PET-OMat-S (machine-learned potential) predicts that V2ReRu (space group Fm-3m) has a cell volume per atom of 13.8 Å^3/atom. PBEsol predicts that Pb₂CGe (space group Pmn2₁) has a cell volume per atom of 24.3 Å^3/atom.